Computed values

Crystal & Space group & System & Theory & Remark & Result \\
\hline
W$_2$BaTeO$_9$ & P2$_1$, #4 & K$_{\mathrm{Ba}}$, growth conditions giving the lowest defect formation energy & r2SCAN with HSE06 band edges & - & defect formation enthalpy with the Fermi energy at midgap 0.62 eV \\
SrCaCu2F8 & I-4 & - & r2SCAN & - & per-axis rms displacement of Sr atoms from equilibrium at 298 K 0.095 Å; per-axis rms displacement of Ca atoms from equilibrium at 298 K 0.095 Å; per-axis rms displacement of Cu atoms from equilibrium at 298 K 0.110 Å; per-axis rms displacement of F atoms from equilibrium at 298 K 0.134 Å \\
Ba2PdOsO6 & C2/m & - & r2SCAN & - & principal EFG component V$_{zz}$ at the Os site -33.3 ×10²¹ V/m²; asymmetry parameter of the electric field gradient at Os 0.02 \\
melt-quenched amorphous Ta$_2$O$_5$–Bi$_2$O$_3$–SiO$_2$ (58.4 mol% Ta$_2$O$_5$, 18.6 mol% Bi$_2$O$_3$, 23 mol% SiO$_2$) & - & - & r2SCAN & a learned potential made the glass & total dielectric constant (electronic + ionic) 20.232 \\
HfZr3O8 & I-42m & Hf vacancy, in the growth that favours it most & r2SCAN with HSE06 band edges & - & formation energy in the +1 charge state with the Fermi level at the valence band maximum 3.71 eV; formation energy in the -4 charge state with the Fermi level at the valence band maximum 13.09 eV \\
TiGeO4 & P21/c & interstitial Ge, in the growth that favours it most & r2SCAN with HSE06 band edges & further charges may be stable & defect formation enthalpy with the Fermi energy at midgap -1.66 eV \\
Sm$_9$Sb$_5$O$_5$ & P4/n, #85 & - & r2SCAN & - & E_above_hull 0.0 meV atom⁻¹; formation energy with SOC -2.413 eV per atom \\
HfIr$_4$Zn$_2$Ga intermetallic & P4/mmm, #123 & - & r2SCAN & - & unsigned quadrupole coupling constant (QCC) of Ir 64.2 MHz; highest-frequency Ir NQR line 32.5 MHz \\
V$_2$NiAu intermetallic & P4/mmm, #123 & - & r2SCAN & - & principal EFG component V$_{zz}$ at the Au site -11.4 ×10²¹ V/m²; asymmetry parameter of the electric field gradient at Au 0.00; unsigned quadrupole coupling constant (QCC) of Au 151 MHz; highest-frequency Au NQR line 75.4 MHz \\
U$_2$NaO$_2$Br$_6$ & Immm, #71 & - & r2SCAN+rVV10 shifted to the HSE06 gap & - & threshold energy for direct absorption of 1 per micrometer 1.42 eV \\
Cs$_3$La$_3$PuTe$_8$ (cesium lanthanum plutonium telluride) & R$\bar{3}$m, #166 & - & r2SCAN+rVV10 & - & bandgap calculated with spin–orbit coupling (SOC) 0.28 eV \\
BaCa$_2$MgNi intermetallic & P4/mmm, #123 & - & r2SCAN & - & unsigned quadrupole coupling constant (QCC) of Ca 4.09 MHz; highest-frequency Ca NQR line 0.877 MHz \\
SrAu4Ge3 & P4/mmm & - & r2SCAN & - & principal EFG component V$_{zz}$ at the Au site 9.66 ×10²¹ V/m²; asymmetry parameter of the electric field gradient at Au 0.41 \\
Pnma PbCl2(100) on Fm-3m LiH(100) & - & - & r2SCAN+rVV10 with HSE06 band edges & this method missed its lab check & conduction band lineup (film measured from the substrate) -3.26 eV \\
BaSbSe2F & P-1 & - & r2SCAN with spin–orbit coupling & The undoped crystal's own electrons and holes change the coefficient by 10 μV/K or more up to 10¹⁸ per cm³ at 900 K, and the second set's often at heavier doping and lower temperature too. Those values hang on the gap, and on giving electrons and holes the same relaxation time. r2SCAN usually makes a gap too narrow. HSE06 gives these bands a gap of 1.77 eV & intrinsic Seebeck coefficient along the least conductive principal axis at 900 K -223 uV/K \\
Rb5AuO2Se & P4/mmm & - & r2SCAN+rVV10 & - & principal EFG component V$_{zz}$ at the Au site -59.3 ×10²¹ V/m²; asymmetry parameter of the electric field gradient at Au 0.00; unsigned quadrupole coupling constant (QCC) of Au 785 MHz; highest-frequency Au NQR line 392 MHz \\
Sr$_2$CaAu$_6$ intermetallic & P6/mmm, #191 & - & r2SCAN & - & principal EFG component V$_{zz}$ at the Au site 26.0 ×10²¹ V/m²; asymmetry parameter of the electric field gradient at Au 0.14; unsigned quadrupole coupling constant (QCC) of Au 343 MHz; highest-frequency Au NQR line 172 MHz \\
AgAsS & Pnma, #62 & - & GW (G0W0@HSE06) & - & calculated VBM–CBM gap 0.97 eV \\
C8H10O3 & P21 & - & r2SCAN+rVV10 shifted to the HSE06 gap & - & Abbe number 15 \\
VCo4Pt & P6/mmm & - & r2SCAN & - & principal EFG component V$_{zz}$ at the Pt site 13.0 ×10²¹ V/m²; asymmetry parameter of the electric field gradient at Pt 0.00 \\
NbNiIrAl intermetallic & I$\bar{4}$m2, #119 & - & r2SCAN with spin–orbit coupling & - & magnetic anisotropy constant K -0.13 MJ/m³; magnetic anisotropy energy (MAE) -0.047 meV per magnetic atom \\
AlVO$_4$ (aluminum vanadium oxide) & I$\bar{4}$, #82 & vanadium-on-Al antisite defect & r2SCAN with HSE06 band edges & further charges may be stable & (2+/+) defect level above the top of the valence band 1.77 eV; (2+/+) defect level below the bottom of the conduction band 3.25 eV; (+/0) defect level above the top of the valence band 2.89 eV; donor ionization energy (+/0) 2.13 eV \\
YB$_6$ (yttrium boride) & Pm$\bar{3}$m, #221 & - & rev-vdW-DF2 & - & elastic stiffness constant C$_{12}$ 31.3 GPa; elastic stiffness constant C$_{13}$ 31.3 GPa \\
MnPaP2N6 & C2/c & - & r2SCAN & - & magnetic ordering temperature in the mean-field approximation 198 K; bandwidth of spin-wave excitations 26 meV; maximum magnon velocity 10 km/s \\